DFT results

With ωB97M-V//ωB97X-D3(BJ), we obtain for the gas-phase dissociative ionization e⁻ + nPrOH → C2H5⁺ + CH2OH + 2 e⁻ (parent molecule: 1-propanol) a thermochemical threshold energy at 0 K of 11.60 eV.
Calculations on the gas-phase reaction InCl2(O2CH) → InHCl2 + CO2 with ωB97M(2)//PBE0-D3(BJ) (remark: not checked against measurements) yield an activation enthalpy at 298 K (one step) of 163.8 kJ/mol.
Calculations on the reaction O-H* + RuO4 → O-RuO3(OH)* at a full inhibitor layer of acetic acid (bound by AcOH + OH* → C2H3O2* + H2O; 3.4 per nm²), less one molecule per cell, on OH-terminated amorphous SiO2 (4.1 OH nm⁻²) (1.45 nm² cell, gas at 10 Pa) with transition-state theory on r²SCAN+rVV10 (remark: not checked against measurements; one patch of a glass that a learned potential made; the product can fall back, so it assumes a further step that takes 1 s; the slab has a lower form; with estimated vibrations) yield a log10 of the net rate per site in s⁻¹, ignoring competing reactions (150 °C) of -19.7, a log10 of the net rate per site in s⁻¹, ignoring competing reactions (250 °C) of -18.3 and a log10 of the net rate per site in s⁻¹, ignoring competing reactions (350 °C) of -17.3.
With RPBE//r²SCAN+rVV10, we obtain for the reaction 1/2 I2(g) → I(surface) on initially clean NiSi(010) (Pnma setting, b the shortest axis) after adsorption of 10.6 I/nm² (1.13 nm² cell) (remark: not checked against measurements; a rebuilt layer, which a real surface needn't reach; the starting surface has a lower form) a mean reaction energy (from zero up to this coverage) of -0.49 eV and a mean reaction energy (from 7.1 per nm² up to this coverage) of 0.29 eV.
Calculations on H/Ir(111) adlayer system with atomic H (1.03 nm² cell) with r²SCAN+rVV10//rev-vdW-DF2 yield a mean formation energy per adsorbate (1.0 per nm², against H2(g)) of -0.62 eV, a mean formation energy per adsorbate (3.9 per nm², against H2(g)) of -0.61 eV, a mean formation energy per adsorbate (5.8 per nm², against H2(g)) of -0.59 eV, a mean formation energy per adsorbate (7.8 per nm², against H2(g)) of -0.58 eV, a mean formation energy per adsorbate (9.7 per nm², against H2(g)) of -0.57 eV and a mean formation energy per adsorbate (11.6 per nm², against H2(g)) of -0.56 eV.
With CCSD(T)//PBE0-D3(BJ), we obtain for the gas-phase reaction CrO2(NEt2)2 → CrO2(NEt2) + NEt2 (remark: not checked against measurements) a bond dissociation enthalpy at 298 K of 254.6 kJ/mol.
Calculations on interstitial hydrogen in low-density amorphous InGaZnO4 (5.53 g/cm³) (168-atom sample no. 1) with r2SCAN (remark: a learned potential made the glass; not checked against measurements) yield a mean energy over all O sites, relative to the most stable form found (charge +1) of 0.69 eV and a standard deviation of the energy over all O sites (charge +1) of 0.42 eV.
Calculations on the reaction C6H9* + H2O → hexyne + OH* at a full inhibitor layer of 3-hexyne (bound by hexyne → C6H9* + ½ H2; 2.7 per nm²) on clean Cu(111) (1.48 nm² cell, gas at 10 Pa) with transition-state theory on optB88-vdW//r²SCAN+rVV10 (remark: r2SCAN+rVV10 missed its lab check on layers' densities and losses) yield a Arrhenius activation energy of desorption of the gaseous product (250 °C) of 1.30 eV and a log10 of the rate constant of desorption of the gaseous product in s⁻¹ (250 °C) of 7.0.
Calculations on the gas-phase oxidative addition RhCp(CO) + H2 → RhH2Cp(CO) with ωB97X-D3(BJ) yield a H-H distance (broken bond, in the product) of 1.87 Å, a H-H Mayer bond order (broken bond, in the product) of 0.03, a Rh-H distance (new bond in the product) of 1.55 Å, a Rh-H Mayer bond order (new bond in the product) of 0.86 and a Hirshfeld charge on the Rh in the product of 0.25 e.
Calculations on an In atom (bonded to 5 O; 3.97 Å from the defect) at interstitial H (charge -1; as a hydroxyl; nearest metals Zn at 2.6 Å, In at 2.6 Å, In at 2.7 Å, Ga at 2.8 Å and Ga at 3.1 Å) in non-crystalline In–Ga–Zn oxide with [In]:[Ga]:[Zn] = 4:2:3 with HSE06 on r²SCAN geometries (remark: such values missed their lab check, which had only other elements; a learned potential made the glass; it may ionize in a larger cell; metals trap two of the electrons, and in HSE06 such forms are almost never as stable as charge +1) yield a quadrupole coupling C_Q of ¹¹⁵In of 327 MHz.
Calculations on an isolated pair of neutral Al and S atoms (lowest electronic state found, relative to the separate atoms) with scalar-relativistic r²SCAN (remark: not checked against measurements) yield an interaction energy (0.125 Å apart) of 10564.1 eV, an interaction energy (0.15 Å apart) of 7755.4 eV, an interaction energy (0.2 Å apart) of 4521.8 eV, an interaction energy (0.25 Å apart) of 2840.9 eV, an interaction energy (0.3 Å apart) of 1906.0 eV and an interaction energy (0.35 Å apart) of 1356.6 eV.
With HSE06 on r²SCAN geometries, we obtain for a Zn atom (bonded to 4 O; 3.23 Å from the defect) at an O vacancy (charge 0; the missing O was bonded to 2 In and 1 Ga; nearest metals Ga at 1.5 Å, In at 1.8 Å, Zn at 3.2 Å, In at 3.3 Å and Zn at 3.4 Å) in amorphous In-Ga-Zn oxide (In:Ga:Zn = 5:1:6) (remark: such values missed their lab check; a learned potential made the glass; includes a lasting rearrangement of the glass) a quadrupole coupling C_Q of ⁶⁷Zn of 27.5 MHz.
Calculations on aqueous-phase [Ta(CH4N2O)(OH)5] (octahedral, singlet, ligand bound by 1 carbonyl O; ligand, in any protonation state: urea) with ωB97M-V/SMD//B3LYP-D4 with no outer waters yield a HOMO energy of -10.331 eV, a LUMO energy (may be a diffuse state) of 0.759 eV, a continuum solvation energy of -151.9 kJ/mol and a dipole moment of 13.64 D.
With scalar-relativistic r²SCAN, we obtain for a two-atom system of uncharged Li and Cl in free space (lowest electronic state found, classical scattering by the repulsive part of the potential, Cl striking Li at rest, by laboratory energy) (remark: not checked against measurements) a nuclear stopping cross section (at 611 eV) of 250 eV Å², a nuclear stopping cross section (at 1832 eV) of 348 eV Å², a nuclear stopping cross section (at 6108 eV) of 434 eV Å² and a nuclear stopping cross section (at 18324 eV) of 409 eV Å².
Calculations on CH3CH2I adsorbed on Mo(110) with a precoverage of 2.9 (CH3)3CN nm⁻² (1.75 nm² cell) with optB88-vdW//rev-vdW-DF2 (remark: the same calculation in rev-vdW-DF2 missed its lab check on clean surfaces; the clean surface's cell may differ in width) yield a change in adsorption energy from the clean surface (positive if weaker) of 0.37 eV.
With transition-state theory on rev-vdW-DF2//r²SCAN+rVV10 (no better than guessing on published processes), we obtain for the initial uptake of tricarbonyl(trimethylenemethane)ruthenium after the inhibitor aniline (100 Pa; a layer with a one-molecule gap in each cell wherever it stays) on bare Ru(0001) versus amorphous SiO2 with 4.1 OH per nm² (precursor at 10 Pa) (remark: this method missed its lab check on sticking probabilities; first steps on ideal surfaces, not a film's selectivity; one patch of a glass that a learned potential made; the reference surface relaxed to a lower form; the slab has a lower form; this approach missed its lab check on selectivity; uptake on Ru(0001) may be too high) a log10 of the uptake rate on Ru(0001) over that on SiO2 (150 °C) of 8.7.